## SnGeRhVTe6, sheet, +1.2% biaxial strain in its plane
DFT-HSE06 results
remark: doubtful
electron affinity: 4.26 eV